Calculated properties

formula	space group	system	functional	remark	substitution energy [eV]
intermetallic Ba3In2Sn3	P2_1/m	Sn-site Al (9-fold site), 1/12 substitution	r2SCAN	-	1.16
Sc2GeSb2Te7	P-3m1	Te-site Bi (next to 3 Sc), 1/21 substitution	PET-OMat-S (machine-learned potential)	doubtful: it includes the strain energy of another functional's geometry	1.97
molybdenum vanadium selenide (Mo3VSe8)	P-6m2	Mo-site Cr (site 2 of 2), 1/9 substitution	SevenNet-0 (machine-learned potential)	doubtful: it includes the strain energy of another functional's geometry	1.12
intermetallic Pt3Au2	P-3m1	Au-site Ag, 1/14 substitution	HSE06	doubtful: it includes the strain energy of another functional's geometry	-0.27
Ba2FeWO6	Fm-3m	Au substituting for Fe, 1 in 4	r2SCAN+rVV10	doubtful: the run may have ended in a false, metastable or unconverged electronic or spin state	4.79
hafnium nickel aluminum antimonide (Hf2Ni2AlSb)	Fdd2	Hf-site Sc, 1/8 substitution	PBEsol	-	0.20
intermetallic SrMg5In2	Immm	In-site Al, 1/6 substitution	BEEF-vdW	-	0.30
ZnGeSn2O6	R3	Ge-site Al, 1/4 substitution	HSE06	doubtful: it includes the strain energy of another functional's geometry	-4.61
iron silicide (Fe11Si5)	Pm-3m	Fe-site Co (next to 3 Fe and 5 Si), 1/22 substitution	MACE-MPA-0 (machine-learned potential)	-	-0.21
intermetallic Ti6RuCo3Cu2	P4mm	Ru-site Fe, 1/4 substitution	PBEsol	-	0.47
indium gallium antimonide (InGa5Sb6)	R3	Sb-site Se (site 4 of 4), 1/24 substitution	r2SCAN	doubtful	0.18
niobium(IV) selenide	P6_3/mmc	Nb-site Mn (site 2 of 2), 1/12 substitution	rev-vdW-DF2	-	1.38
wolframite-type scandium orthoniobate	P2/c	Sc-site In, 1/4 substitution	r2SCAN+D3(BJ)	-	5.21
Ga2Se2Te	I4_1md	Se-site S, 1/12 substitution	HSE06	doubtful: it includes the strain energy of another functional's geometry	-0.10
MAX-phase Ta2GaC	-	Ga-site Li, 1/8 substitution	SOGGA11	doubtful: it includes the strain energy of another functional's geometry	0.53
strontium tin fluoride (Sr2SnF8)	C2/m	Sn-site Ge, 1/4 substitution	HSE06	-	0.07
copper chromium tantalum sulfide (Cu2Cr3TaS8)	P2/m	Cu-site Cd, 1/4 substitution	N12	not the ground state; doubtful: it includes the strain energy of another functional's geometry	-0.21
Ga3Al3N4P2	P-4m2	P-site Ge, 1/8 substitution	r2SCAN	-	1.73
tantalum tungsten molybdenum oxide (Ta2WMoO11)	R3m	Ta-site Zr (site 2 of 2), 1/4 substitution	mBEEF	doubtful: it includes the strain energy of another functional's geometry	0.81
CuAu-ordered copper indium disulfide	P-4m2	In-site Al, 1/8 substitution	HSE06	doubtful: it includes the strain energy of another functional's geometry	-1.29
intermetallic CoGa5	I4/mcm	Ga-site Al (2-fold site), 1/20 substitution	r2SCAN	-	-0.23
magnesium scandium sulfide (MgSc3S)	Pm-3m	Mg-site Fe, 1/8 substitution	SOGGA	doubtful: it includes the strain energy of another functional's geometry	1.76
Ge3Si5C6	P1	C-site S (site 6 of 6), 1/12 substitution	PBEsol	-	1.66
intermetallic Hf3ZrRh2	P4mm	Zr-site W, 1/4 substitution	PET-OMat-S (machine-learned potential)	-	1.15
Sc3As2Te	P6_3/mmc	Te-site Cl, 1/8 substitution	N12	doubtful: it includes the strain energy of another functional's geometry	-0.07
Ti4SiC2S	P-6m2	C-site P, 1/8 substitution	r2SCAN+D3(BJ)	-	1.06
Zr3Se2Te4	P-3m1	Se-site Cl, 1/8 substitution	MACE-MPA-0 (machine-learned potential)	doubtful: it includes the strain energy of another functional's geometry	-0.66
In8SeS7	Pm	S-site Br (site 1 of 7), 1/14 substitution	PET-MAD-S 1.6+D3(BJ) (machine-learned potential)	-	0.24
zinc orthosilicate phase II	-	Si-site Rh, 1/6 substitution	PET-OMat-S (machine-learned potential)	-	8.98
gallium aluminum nitride (Ga3Al4N7)	Cm	Ga-site Zn (site 1 of 3), 1/6 substitution	vdW-DF2	doubtful: it includes the strain energy of another functional's geometry	1.80
NaH2I	P2_1/m	I-site Te, 1/8 substitution	rev-vdW-DF2	-	2.77
L12 Pt3In	-	Pt-site Sn, 1/24 substitution	r2SCAN+rVV10+SOC	doubtful	-0.44